At the HSE06 level, Mg3Hg2Se5 (I-4m2, #119) shows a p-type Fermi surface complexity factor calculated with the HSE06 hybrid functional of 1.2, a HSE06 hole effective mass along the lightest direction of 0.67 m0, a HSE06 hole effective mass along the heaviest direction of 20.89 m0, a minimum same-k energy spacing between the topmost valence band and the next near the valence band maximum in HSE06 of 0.09 eV, an assured hole Fermi surface complexity factor (HSE06) of 1.2 and an assured valence-band density of states effective mass at the HSE06 level of 1.11 m0.

According to HSE06, PtGeS (Pca21, #29) has a p-type Fermi surface complexity factor calculated with the HSE06 hybrid functional of 3.3, a HSE06 hole effective mass along the lightest direction of 0.31 m0, a HSE06 hole effective mass along the heaviest direction of 0.70 m0, a minimum same-k energy spacing between the topmost valence band and the next near the valence band maximum in HSE06 of 0.10 eV, an assured hole Fermi surface complexity factor (HSE06) of 3.0 and an assured valence-band density of states effective mass at the HSE06 level of 0.88 m0.

At the HSE06 level, Mg3Hg2Te5 (I-4m2, #119) shows a p-type Fermi surface complexity factor calculated with the HSE06 hybrid functional of 0.9, a HSE06 hole effective mass along the lightest direction of 0.50 m0, a HSE06 hole effective mass along the heaviest direction of 3.49 m0, a minimum same-k energy spacing between the topmost valence band and the next near the valence band maximum in HSE06 of 0.08 eV, an assured hole Fermi surface complexity factor (HSE06) of 0.9 and an assured valence-band density of states effective mass at the HSE06 level of 0.67 m0.

According to HSE06, Cd3BeSe4 (P-43m, #215) has a p-type Fermi surface complexity factor calculated with the HSE06 hybrid functional of 2.1, a HSE06 hole effective mass along the lightest direction of 1.18 m0, a HSE06 hole effective mass along the heaviest direction of 1.18 m0, a minimum same-k energy spacing between the topmost valence band and the next near the valence band maximum in HSE06 of 0.00 eV, an assured hole Fermi surface complexity factor (HSE06) of 2.1 and an assured valence-band density of states effective mass at the HSE06 level of 1.92 m0.

According to HSE06, AgCuIn2Te2Se2 (C2) has a p-type Fermi surface complexity factor calculated with the HSE06 hybrid functional of 0.9, a HSE06 hole effective mass along the lightest direction of 0.26 m0, a HSE06 hole effective mass along the heaviest direction of 0.81 m0, a minimum same-k energy spacing between the topmost valence band and the next near the valence band maximum in HSE06 of 0.07 eV, an assured hole Fermi surface complexity factor (HSE06) of 0.9 and an assured valence-band density of states effective mass at the HSE06 level of 0.42 m0.

According to HSE06, Cd2P3Cl (C2/c, #15) has a p-type Fermi surface complexity factor calculated with the HSE06 hybrid functional of 1.9, a HSE06 hole effective mass along the lightest direction of 0.39 m0, a HSE06 hole effective mass along the heaviest direction of 0.72 m0, a minimum same-k energy spacing between the topmost valence band and the next near the valence band maximum in HSE06 of 0.52 eV, an assured hole Fermi surface complexity factor (HSE06) of 1.9 and an assured valence-band density of states effective mass at the HSE06 level of 0.86 m0.

According to HSE06, defect chalcopyrite CdGa2Se4 (I-4) has a p-type Fermi surface complexity factor calculated with the HSE06 hybrid functional of 0.8, a HSE06 hole effective mass along the lightest direction of 0.76 m0, a HSE06 hole effective mass along the heaviest direction of 0.98 m0, a minimum same-k energy spacing between the topmost valence band and the next near the valence band maximum in HSE06 of 0.07 eV, an assured hole Fermi surface complexity factor (HSE06) of 0.8 and an assured valence-band density of states effective mass at the HSE06 level of 0.68 m0.

At the HSE06 level, Ca2CuZn2P3 (P63/mmc, #194) shows a p-type Fermi surface complexity factor calculated with the HSE06 hybrid functional of 2.1, a HSE06 hole effective mass along the lightest direction of 0.24 m0, a HSE06 hole effective mass along the heaviest direction of 1.98 m0, a minimum same-k energy spacing between the topmost valence band and the next near the valence band maximum in HSE06 of 0.00 eV, an assured hole Fermi surface complexity factor (HSE06) of 2.1 and an assured valence-band density of states effective mass at the HSE06 level of 0.56 m0.

At the HSE06 level, chalcopyrite CuGaTe2 (I-42d) shows a p-type Fermi surface complexity factor calculated with the HSE06 hybrid functional of 1.4, a HSE06 hole effective mass along the lightest direction of 0.38 m0, a HSE06 hole effective mass along the heaviest direction of 0.39 m0, a minimum same-k energy spacing between the topmost valence band and the next near the valence band maximum in HSE06 of 0.02 eV, an assured hole Fermi surface complexity factor (HSE06) of 1.4 and an assured valence-band density of states effective mass at the HSE06 level of 0.48 m0.

According to HSE06, Ga2GeSe (I-42d) has a p-type Fermi surface complexity factor calculated with the HSE06 hybrid functional of 1.7, a HSE06 hole effective mass along the lightest direction of 0.58 m0, a HSE06 hole effective mass along the heaviest direction of 0.59 m0, a minimum same-k energy spacing between the topmost valence band and the next near the valence band maximum in HSE06 of 0.01 eV, an assured hole Fermi surface complexity factor (HSE06) of 1.7 and an assured valence-band density of states effective mass at the HSE06 level of 0.83 m0.

According to HSE06, GaGeSe (R-3m) has a p-type Fermi surface complexity factor calculated with the HSE06 hybrid functional of 3.7, a HSE06 hole effective mass along the lightest direction of 0.19 m0, a minimum same-k energy spacing between the topmost valence band and the next near the valence band maximum in HSE06 of 0.15 eV, an assured hole Fermi surface complexity factor (HSE06) of 3.7 and an assured valence-band density of states effective mass at the HSE06 level of 0.68 m0.

At the HSE06 level, CaAl2Si2-type BaMg2As2 (P-3m1, #164) shows a p-type Fermi surface complexity factor calculated with the HSE06 hybrid functional of 1.1, a HSE06 hole effective mass along the lightest direction of 0.49 m0, a HSE06 hole effective mass along the heaviest direction of 0.75 m0, a minimum same-k energy spacing between the topmost valence band and the next near the valence band maximum in HSE06 of 0.04 eV, an assured hole Fermi surface complexity factor (HSE06) of 1.1 and an assured valence-band density of states effective mass at the HSE06 level of 0.60 m0.

At the HSE06 level, Ag2CdGeTe3Se (Cm, #8) shows a p-type Fermi surface complexity factor calculated with the HSE06 hybrid functional of 1.0, a HSE06 hole effective mass along the lightest direction of 0.17 m0, a HSE06 hole effective mass along the heaviest direction of 1.25 m0, a minimum same-k energy spacing between the topmost valence band and the next near the valence band maximum in HSE06 of 0.07 eV, an assured hole Fermi surface complexity factor (HSE06) of 1.0 and an assured valence-band density of states effective mass at the HSE06 level of 0.35 m0.

At the HSE06 level, Ag2ZnGeTe4 (I-4, #82) shows a p-type Fermi surface complexity factor calculated with the HSE06 hybrid functional of 0.9, a HSE06 hole effective mass along the lightest direction of 0.23 m0, a HSE06 hole effective mass along the heaviest direction of 0.44 m0, a minimum same-k energy spacing between the topmost valence band and the next near the valence band maximum in HSE06 of 0.07 eV, an assured hole Fermi surface complexity factor (HSE06) of 0.9 and an assured valence-band density of states effective mass at the HSE06 level of 0.32 m0.

According to HSE06, CdAlAsSe (R3m, #160) has a p-type Fermi surface complexity factor calculated with the HSE06 hybrid functional of 1.0, a HSE06 hole effective mass along the lightest direction of 0.35 m0, a HSE06 hole effective mass along the heaviest direction of 1.44 m0, a minimum same-k energy spacing between the topmost valence band and the next near the valence band maximum in HSE06 of 0.13 eV, an assured hole Fermi surface complexity factor (HSE06) of 1.0 and an assured valence-band density of states effective mass at the HSE06 level of 0.46 m0.

According to HSE06, AgCu3Al4Se8 (P1, #1) has a p-type Fermi surface complexity factor calculated with the HSE06 hybrid functional of 0.9, a HSE06 hole effective mass along the lightest direction of 0.62 m0, a HSE06 hole effective mass along the heaviest direction of 1.16 m0, a minimum same-k energy spacing between the topmost valence band and the next near the valence band maximum in HSE06 of 0.09 eV, an assured hole Fermi surface complexity factor (HSE06) of 0.9 and an assured valence-band density of states effective mass at the HSE06 level of 0.79 m0.